Simulation summary

formula; case; method; remark; result
pristine (110) facet of Mo; ordered monolayer of the sulfonic acid C12H26O3S (R-SO3H → RSO3* + ½ H2, R = dodecyl), packing density 4.09 molecules/nm², 2 per supercell; rev-vdW-DF2; not checked against measurements; "reaction energy per molecule (from the uncoated surface and the gas, negative if favourable) -3.43 eV; reaction energy per area (from the uncoated surface and the gas, negative if favourable) -14.0 eV/nm²; work function of the uncoated surface 4.84 eV"
bare monoclinic HfO2(001); ordered monolayer of the thiol C12H10S (R-SH → RS* + H*, R = biphenyl-4-yl, H* on a surface anion), 2.53 molecules per nm², 2 per cell; optB88-vdW on rev-vdW-DF2 geometries; "not checked against measurements; includes a rearrangement of the surface"; reaction energy per molecule (from the uncoated surface and the gas, negative if favourable) -2.49 eV
bare α-Al2O3(0001); ordered monolayer of the thiol C11H25NS (R-SH → RS* + H*, R = 11-aminoundecyl, H* on a surface anion), 2.56 molecules per nm², 1 per cell; r2SCAN+rVV10 on rev-vdW-DF2 geometries; not checked against measurements; reaction energy per molecule (from the uncoated surface and the gas, negative if favourable) -2.41 eV
pristine (111) facet of Cu; ordered monolayer of the carboxylic acid C13H26O2 (R-COOH → RCOO* + ½ H2, R = dodecyl), packing density 5.21 molecules/nm², 2 per supercell; rev-vdW-DF2; not checked against measurements; "reaction energy per molecule (from the uncoated surface and the gas, negative if favourable) -1.55 eV; reaction energy per area (from the uncoated surface and the gas, negative if favourable) -8.0 eV/nm²; work function of the uncoated surface 5.07 eV"
bare Ru(0001); ordered monolayer of the thiol C12H23F3S (R-SH → RS* + ½ H2, R = 12,12,12-trifluorododecyl), 3.17 molecules per nm², 1 per cell; rev-vdW-DF2; not checked against measurements; "reaction energy per molecule (from the uncoated surface and the gas, negative if favourable) -3.20 eV; reaction energy per area (from the uncoated surface and the gas, negative if favourable) -10.2 eV/nm²; work function of the uncoated surface 5.34 eV"
bare Co(0001); ordered monolayer of the alkyne C14H26 (R-C≡CH → RCC* + ½ H2, R = dodecyl), 4.76 molecules per nm², 1 per cell; r2SCAN+rVV10 on rev-vdW-DF2 geometries; not checked against measurements; "reaction energy per molecule (from the uncoated surface and the gas, negative if favourable) -2.90 eV; work function of the uncoated surface 5.09 eV"
hydrogen-terminated silicon (100) 2×1 surface with one hydrogen atom on every dimer atom; ordered monolayer of the alkene C14H12 (Si-H* + R-CH=CH2 → Si-CH2CH2R*, R = biphenyl-4-yl), packing density 3.38 molecules/nm², 2 per supercell; r2SCAN+rVV10 on rev-vdW-DF2 geometries; not checked against measurements; reaction energy per molecule (from the uncoated surface and the gas, negative if favourable) -2.02 eV
bare rutile TiO2(110); ordered monolayer of the thiol C12H26S (R-SH → RS* + H*, R = dodecyl, H* on a surface anion), packing density 5.23 molecules/nm², 2 per supercell; optB88-vdW on rev-vdW-DF2 geometries; "not checked against measurements; sensitive to the slab's thickness; not every molecule is bonded to the surface; protons moved, so the layer isn't quite the equation's product"; reaction energy per molecule (from the uncoated surface and the gas, negative if favourable) -2.03 eV
bare (100) surface of TiN; ordered monolayer of the thiol C8H18S (R-SH → RS* + ½ H2, R = octyl), packing density 3.74 molecules/nm², 1 per supercell; BEEF-vdW on rev-vdW-DF2 geometries; not checked against measurements; "reaction energy per molecule (from the uncoated surface and the gas, negative if favourable) -1.41 eV; work function of the uncoated surface 3.15 eV"
bare monoclinic WO3(001) substrate; ordered monolayer of the sulfonic acid C4H10O3S (R-SO3H → RSO3* + H*, R = butyl, H* on a surface anion), packing density 3.69 molecules/nm², 2 per supercell; r2SCAN+rVV10 on rev-vdW-DF2 geometries; "not checked against measurements; protons moved, so the layer isn't quite the equation's product"; reaction energy per molecule (from the uncoated surface and the gas, negative if favourable) -1.70 eV
bare monoclinic ZrO2(-111) substrate; ordered monolayer of the alcohol C12H26O (R-OH → RO* + H*, R = dodecyl, H* on a surface anion), packing density 2.25 molecules/nm², 1 per supercell; optB88-vdW on rev-vdW-DF2 geometries; not checked against measurements; reaction energy per molecule (from the uncoated surface and the gas, negative if favourable) -2.78 eV